Within optB88-vdW//rev-vdW-DF2, SiCH3 adsorbed on Si-terminated MnP-type RhSi(011) (axes b < a < c) precovered with 13.9 F per nm² (1.58 nm² cell) (remark: the same calculation in rev-vdW-DF2 missed its lab check on clean surfaces; the surface itself rearranges; the layer rearranges into a lower form than its reference; an adsorbed state may be short-lived; the search may have missed a lower arrangement of the layer; may include a further rebuilding of the surface; the layer is metastable) is found to have a ΔEf (vs. CH4(g), SiH4(g), H2(g)) of 0.09 eV and an adsorption energy penalty vs. the clean surface (positive = weaker binding) of 0.52 eV.

Within transition-state theory with Eckart tunneling on ωB97M-V//ωB97X-D3(BJ), the gas-phase silylation Hf(N(CH3)2)4 + SiH2Cl2 → Hf(N(CH3)2)3(SiHCl2) + HN(CH3)2 (remark: not checked against measurements; part of the path wasn't followed, so the barrier may be higher) is found to have a log10 rate constant (cm3 molecule-1 s-1, 100 °C, high-P limit) of -25.2, a log10 rate constant (cm3 molecule-1 s-1, 200 °C, high-P limit) of -23.1, a log10 rate constant (cm3 molecule-1 s-1, 300 °C, high-P limit) of -21.8 and a log10 rate constant (cm3 molecule-1 s-1, 400 °C, high-P limit) of -20.8.

the reaction HCl* + O* → OH* + Cl* on Al/Cu-terminated η2-CuAl(001) (axes b < c < a) was studied in optB88-vdW//rev-vdW-DF2 (remark: the same calculation in rev-vdW-DF2 missed its lab check), where its barrier height from the separately adsorbed reactants equals 0.08 eV.

A gallium vacancy complexed with substitutional calcium on the gallium site in beta-gallium oxide (at Ga sites with 4 O neighbors (average 1.84 Å) and 4 O neighbors (average 1.84 Å), spin moment 4 μB in the +2 charge state and 3 μB in the +1 charge state, with the +1 charge state in a metastable structure) was studied in HISS (remark: it has rearranged away from the named sites; one charge is never the lowest (negative U); the same atoms are lower as another defect; the spin is unsure; the host also self-traps holes; such values missed their lab check), where its vertical absorption energy for exciting a valence band electron to the defect at charge +2 equals 2.92 eV.

Within r2SCAN meta-GGA, an Ag atom occupying an Ni site in amorphous Ni50Zr50 (averaged over sites) (remark: a learned potential made the glass) is found to have an atoms-in-molecules (AIM) charge on Ag of -1.40 e, a Bader region volume of the Ag atom of 23.1 Å³, an Ag magmom of 0 μB and a distance between Ag and the closest atom of 2.62 Å.

N on O's site near the interface of amorphous Al2O3 on amorphous InGaZn4O7 (5.2 Å into the amorphous Al2O3 from interface 1, at a site bonded to 3 Al) was studied in r2SCAN meta-GGA (remark: one site in one model; the same calculation in HSE06 missed its lab check), where its defect effective U parameter centered on charge state 0 equals 0.20 eV.

Vacancy-mediated gallium diffusion in niobium diboride (NbB2) (space group P6/mmm, No. 191) (substituting for Nb, as a complex with a vacant Nb site) was studied in r2SCAN meta-GGA (remark: this method missed its lab check; the ideal crystal is unstable in this method), where its activation energy of diffusion at a fixed vacancy concentration equals 4.11 eV.

Within HISS, V_O plus 2 N replacing 2 neighboring O, near the a-HfO2/a-In3GaZn2O8 heterointerface (0.1 Å from interface 1 on the amorphous HfO2 side) (remark: one site in one model; involves a charge at which two N have bonded as N2 or its anion; the defect moves or rebonds away from this site; the same calculation in HSE06 missed its lab check) is found to have an E(+6/+5) − EV, with EV of amorphous In3GaZn2O8 of 1.82 eV and an E(+5/+3) − EV, with EV of amorphous In3GaZn2O8 of 1.97 eV.